DFT results

1. antiperovskite Sc₃InN (Pm3̄m), ε_[110] = -3.6%, uniaxial: PBEsol (remark: without LO-TO splitting) highest Γ-point phonon frequency 530 cm-1
2. Ir₃ZnGa₂ (P4/mmm): MACE-MPA-0 (machine-learned potential) (remark: without LO-TO splitting) highest Γ-point phonon frequency 219 cm-1
3. GeSi2 (P3m1): PET-OMat-S (machine-learned potential) (remark: without LO-TO splitting) highest Γ-point phonon frequency 481 cm-1
4. BaPtAu₄ (Cmmm): PBEsol (remark: without LO-TO splitting) highest Γ-point phonon frequency 182 cm-1
5. Sn₃S₂Te (P3̄m1): PBEsol (remark: without LO-TO splitting) highest Γ-point phonon frequency 219 cm-1
6. Y4Bi3Sb (Cmmm): r2SCAN (remark: without LO-TO splitting) highest Γ-point phonon frequency 175 cm-1
7. Re2CoSn3 (Cmmm): HSE06 (remark: doubtful: the cells may be in different spin or electronic states, so their differences needn't come from the stated change; without LO-TO splitting) highest Γ-point phonon frequency 226 cm-1
8. In₂Al₂P₃Sb (R3m), -1% biaxial strain parallel to (112̄0): PBEsol (remark: without LO-TO splitting) highest Γ-point phonon frequency 435 cm-1